Simulation summary

(CH3)2NNH2* dissociation to CH3N(CH2)NH2* + H* on CO/Ru(0001) with 9.8 CO species/nm², in-plane cell area 1.02 nm² by rev-vdW-DF2 (remark: this method missed its lab check on clean surfaces' barriers; the layer rearranges into a higher form than its reference, and a lower one may exist; any barrier to entering the layer is left out) => transition-state energy relative to the gas-phase reactant -0.91 eV
N2H4* dissociation to NH2NH* + H* on CH2CHCH2/Rh(211) with 2.8 CH2CHCH2 species/nm², in-plane cell area 1.07 nm² by rev-vdW-DF2 (remark: this method missed its lab check on clean surfaces' barriers; any barrier to entering the layer is left out) => transition-state energy relative to the gas-phase reactant -0.57 eV
reaction Mo(PhMe)2* → Mo(PhMe)* + PhMe* on Mo(110) precovered with 9.1 NH per nm², in-plane cell area 1.75 nm² by RPBE//rev-vdW-DF2 (remark: the layer has a lower arrangement that the search missed; the path may rise further; any barrier to entering the layer is left out; only an estimate, as no saddle converged) => transition-state energy relative to the gas-phase reactant 2.31 eV